DFT results

With DFT-HSE06, we obtain for the tetragonal Co-Cu-Al compound Co₂Cu₂Al (001) surface (I4/mmm, tetragonal) (14.2 Å thick) (remark: doubtful: the cells may be in different spin or electronic states, so their differences needn't come from the stated change) a magnetic moment per atom of 0.62 μB per atom. With r²SCAN+SOC, we obtain for Se substituting for Mo in cubic perovskite BaMoO3 (Pm-3m) (25% Se) (remark: doubtful: the average over energy may be far from the value at the Fermi level itself, and can even change the other way) a density of states N(E) averaged over approximately EF ± 0.4 eV of 0.340 states/eV per atom. With DFT-PBEsol, we obtain for Ce substituting for La in MgLa2TiO6 (P21/c) (1 in 8) a net magnetic moment of the simulation cell (spin only) of 1 μB and a maximum site-projected spin moment of 0.779 μB. With DFT (LDA), we obtain for anti-ThCr2Si2-type La₂BiO₂ a density of states N(E) averaged over approximately EF ± 0.4 eV of 0.159 states/eV per atom.